{"compound": "CsAgSe4", "space_group": "P2_12_12_1", "system": "(100) slab, thickness t = 8.6 Å", "method": "HSE06", "electron affinity [eV]": 3.79}
{"compound": "hcp Ag", "space_group": "P63/mmc", "system": "Nb substituting for Ag, 6.25% Nb", "method": "r2SCAN+rVV10", "density of states within about 0.4 eV of the Fermi energy [states/eV per atom]": 0.384}